Q: What does M11 give for trigonal BeCd₂SSe₂ [P3m1]?
A: The theoretical smallest direct gap is 6.041 eV.

Task: estimate the DFT-PBEsol result for Mg2HfZr3In6 [I4mm] (at 4.5 GPa) (remark: without LO-TO splitting).
Answer: highest optical phonon frequency at Γ 251 1/cm

Task: estimate the DFT-HSE06 result for trigonal Tl₂SnSTe₂ [P3m1].
Answer: lowest zone-centre optic mode frequency (negative when imaginary) 24.84 1/cm

Task: estimate the DFT-PBEsol result for Rb4K2OTe2 [I4/mmm].
Answer: static dielectric constant 10.4

Task: estimate the RS-DDH result for SiCl3 [R-3].
Answer: theoretical VBM–CBM gap 8.36 eV

Q: What does MACE-MPA-0 (machine-learned potential) give for hexagonal Ti₃Ir₂NiZn₃ [P6̄2m] (remark: without LO-TO splitting)?
A: The highest optical phonon frequency at Γ is 226 1/cm.

Q: What does PET-MAD-S 1.6 (machine-learned potential) give for cubic MgScIrPt [F4̄3m]?
A: The formation energy per atom is -0.97 eV per atom.

Q: What does DFT-HSE06 give for tetragonal Pd₄Zn₂CdSn [P4/mmm]?
A: The N(E) within ~0.2 eV of EF is 0.324 states/eV per atom.